Computed values

N on O's site with added H near the interface of amorphous Al2O3 on amorphous InGaZnO4, 2.7 Å into the amorphous Al2O3 from interface 1
functional: HSE
remark: one site in one model; the passivant doesn't stay bonded at the defect; this method missed its lab check
isotropic part of the 14N hyperfine tensor at the atom with the largest spin, charge state +3: 30.4 MHz